First-principles data

Compound & Functional & ΔH$_{r}$ at 298 K [eV] \\
\hline
Mo(C$_{6}$H$_{6}$)$_{2}$/N$_{2}$H$_{4}$ process for Mo, Mo(C$_{6}$H$_{6}$)$_{2}$(g) + 6 N$_{2}$H$_{4}$(g) → Mo(s) + 12 HCN(g) + 12 H$_{2}$(g) & CCSD(T) with measured sublimation enthalpies & 6.83 \\